{"compound": "non-crystalline In-Ga oxide of metal composition In:Ga = 1:1", "system": "O atom (neighbours Ga at 1.89 Å (which has 4 O), In at 2.05 Å (4 O), In at 2.10 Å (5 O); 2.53 Å from the defect) at an O vacancy (charge +2; the missing O was bonded to 3 In and 1 Ga; nearest metals In at 2.2 Å, Ga at 2.3 Å, In at 2.5 Å, In at 2.6 Å and Ga at 3.8 Å)", "method": "DFT (r2SCAN)", "remark": "not checked against measurements; a learned potential made the glass; without the cell's charged background, about 0.2 eV higher per unit of positive charge; with the core hole its sign may differ", "O 1s binding energy shift without final-state effects, relative to the O average in the defect-free film [eV]": 0.95, "defect-induced initial-state shift in the O 1s binding energy of the same atom [eV]": 1.04}
{"compound": "W(110) (clean surface)", "system": "reaction [CH2O]* + Hf(NEtMe)4 → NEtMe* + [CH2O]Hf(NEtMe)3* (Hf(NEtMe)4 = tetrakis(ethylmethylamido)hafnium) at a full inhibitor layer of trimethoxy(propyl)silane (bound by Si(nPr)(OMe)3 → SiC5H13O2* + CH2O* + ½ H2; 2.0 per nm²), simulation cell cross-section 1.48 nm²", "method": "optB88-vdW//r2SCAN+rVV10", "remark": "not checked against measurements; other bonds change too", "ETS − E(separated reactants) [eV]": 1.18, "activation barrier relative to the adsorbed state [eV]": 2.44, "adsorbed-product state energy with respect to the isolated reactants [eV]": 0.09}
{"compound": "ZrO2", "space_group": "Pca21", "system": "Y on Zr's site", "method": "r2SCAN with HSE06 band edges + a polaron self-interaction correction", "remark": "a charge may not be stable; such peaks were too low in GaN; this method missed its lab check on levels", "emission peak energy for radiative electron capture in charge state 0 [eV]": 3.69}
{"compound": "aqueous-phase hydrolysis of the Ga-P linkage by H3O⁺ in the Ga(OH)2(H2O)-PH2 cluster representing GaP", "system": "1 further explicit water, etchant at 1 mol/L, hydrolysis", "method": "B3LYP-D4/C-PCM", "remark": "this method missed its lab check; the metal has fewer neighbors than in many solids, so may react far more easily than its film; the metal may hold too few waters; with so few waters the separated reactants lie too high, so the etchant seems too reactive; ωB97M-V's barriers on metals are below measured ones", "ΔG at 25 °C from the lower to the upper of the two points defining the ωB97M-V barrier [kJ/mol]": 58.2}
{"compound": "a single W adatom on Cu(110)", "method": "transition-state theory on PBEsol with r2SCAN+rVV10's prefactor", "remark": "the same calculation in r2SCAN+rVV10 missed its lab check on barriers; the adatom is metastable, as it's lower once it enters or rearranges the surface; functionals disagree on its spin; the prefactor is assumed, and may be tenfold off", "rate constant kex(25 °C) per path for exchange with a surface atom [s⁻¹]": 5.3e+10, "rate constant kex(100 °C) per path for exchange with a surface atom [s⁻¹]": 1.2e+11}
{"compound": "rutile titanium dioxide", "space_group": "P42/mnm, tetragonal", "system": "Cu at the Ti position, charge -1, spin 1, about D2h symmetry, nucleus: Cu with 6 O at 1.99 Å, part of the defect and with the most spin", "method": "hybrid DFT (HSE06)", "remark": "not checked against measurements", "⁶³Cu quadrupole coupling constant CQ [MHz]": -19.8, "ηQ": 0.54}
{"compound": "amorphous Si3N4 with 4.3 NH2 and 4.3 NH per nm²", "system": "reaction N-H* + HfCp(NMe2)3 → N-Hf(C5H5)(NMe2)2* + HNMe2 (HfCp(NMe2)3 = (cyclopentadienyl)tris(dimethylamido)hafnium) at a full inhibitor layer of benzotriazole (bound by benzotriazole + NH2* → C6H4N3* + NH3; 3.4 per nm²), less one molecule per cell,, 1.16 nm² cell", "method": "r2SCAN+rVV10", "remark": "one patch of a glass that a learned potential made; the slab has a lower form", "shorter of the two reacting H-N distances at the TS [Å]": 1.03, "max of the two reacting H-N distances at the TS [Å]": 1.92, "shorter of the two reacting Hf-N distances at the TS [Å]": 2.28, "max of the two reacting Hf-N distances at the TS [Å]": 2.96}
{"compound": "diamond-cubic germanium", "space_group": "Fd-3m, cubic", "system": "N–vacancy pair, spin-polarized, total moment 1 μB at charge state 0 and 0 μB at charge state -1", "method": "DD-r2SCAN", "remark": "the spin is unsure; a lower electronic state was found; depends on the cell's size; such values missed their lab check", "emission bandwidth at 0 K for electron capture by a center of charge 0 [eV]": 0.07, "free-to-bound emission linewidth at 0 K (hole capture in charge state -1) [eV]": 0.05}
{"compound": "bulk ZnCl2", "space_group": "Pna21", "system": "etch reaction ZnCl2(s) + NMe3(g) → ZnCl2(NMe3)(g)", "method": "HSE06-D3(BJ)//r2SCAN+rVV10", "remark": "only r2SCAN+rVV10 has a lab check's verdict", "overall reaction energy per removed atom [eV]": 0.54}
{"compound": "WO2I/t-WSi2(112) (Si-terminated)", "method": "optB88-vdW//rev-vdW-DF2", "remark": "the same calculation in rev-vdW-DF2 missed its lab check on binding energies", "adsorption free energy in the harmonic approximation at 200 °C and 10 Pa [eV]": -3.41, "adsorption free energy in the harmonic approximation at 300 °C and 10 Pa [eV]": -3.10, "adsorption free energy in the harmonic approximation at 400 °C and 10 Pa [eV]": -2.80}
{"compound": "surface reaction CHOH* → COH* + H* on the Ni-terminated δ-Ni2Si(100) surface (axes b < a < c)", "method": "harmonic transition-state theory on r2SCAN+rVV10//rev-vdW-DF2", "remark": "the same calculation in rev-vdW-DF2 missed its lab check on barriers", "log10(kf/s⁻¹) at 200 °C": 8.1, "log10(kf/s⁻¹) at 300 °C": 9.0, "log10(kf/s⁻¹) at 400 °C": 9.7, "log10 of the reverse rate coefficient in s⁻¹ per surface site at 300 °C, for unit coverages of the reacting species": 9.7}
{"compound": "Si-terminated NiSi2(111) with an adlayer of N(CH3)2", "system": "cell cross-section 1.15 nm^2", "method": "rev-vdW-DF2", "work function at an adsorbate density of 3.5 nm⁻² [eV]": 3.80, "Bader net charge per adsorbed species (mean) at 3.5/nm² [e]": -0.73, "work function at an adsorbate density of 4.3 nm⁻² [eV]": 3.72, "Bader net charge per adsorbed species (mean) at 4.3/nm² [e]": -0.74, "work function at an adsorbate density of 5.2 nm⁻² [eV]": 3.65, "Bader net charge per adsorbed species (mean) at 5.2/nm² [e]": -0.73}
{"compound": "bare Ru(0001)", "system": "Ni atom (in C3NiO3; bonded to 3 C, and to 3 Ru of the surface) of the adsorbed product of the step Ni(CO)4 → Ni(CO)3* + CO*, coverage 0.99 per nm²", "method": "RPBE ΔSCF on r2SCAN+rVV10 geometries", "remark": "its lab check passed, but had no case like this; its calibration, in a metal, may not carry over; the product may have lower forms; less sure for a transition metal in a compound", "Ni 2p3/2 binding energy (referenced to the Fermi level, calibrated to one measured line) [eV]": 852.66}
{"compound": "lone W ad-atom directly on RuAl(110), with no layer in between", "method": "RPBE", "remark": "the same calculation in r2SCAN+rVV10 missed its lab check on metal adatoms", "ΔE_ads from the free atom (negative = exothermic) [eV]": -5.703}
{"compound": "m-hafnium oxide", "system": "As at the O position, charge +2, spin 1/2, on the O site with 3 Hf at a mean 2.08 Å, about C1 symmetry, nucleus: Hf with 6 O at 2.02 to 2.29 Å and 1 As at 2.83 Å, 2.83 Å from the atom with the most spin", "method": "hybrid DFT (HSE06)", "remark": "this charge is never the stable one", "Voronoi atomic spin population ρ [electrons]": 0.096, "spin-up minus spin-down s occupation in the atom's PAW sphere [electrons]": 0.002, "l = 1 component of the spin population in the atom's PAW sphere [electrons]": 0.005, "d contribution to the site's PAW-sphere spin magnetisation [electrons]": 0.050}
{"compound": "water-induced Si–O bond scission in aqueous Si(OH)3-OSi(OH)3 (a molecular model of SiO2)", "system": "model with 3 extra explicit waters, reacting associatively in pure water", "method": "r2SCAN-D4/SMD//B3LYP-D4", "remark": "this method missed its lab check; in ωB97M-V/SMD it lies below a neighboring minimum, so is no barrier from that side", "relative Gibbs free energy of TS1 (Si-O bond forming and 2 H transfers, 25 °C, separated reactants set to zero) [kJ/mol]": 58.0, "Gibbs free energy ΔG at 25 °C of the second transition state, in which the Si–O bond breaks and H is transferred, referenced to infinitely separated reactants [kJ/mol]": 63.5}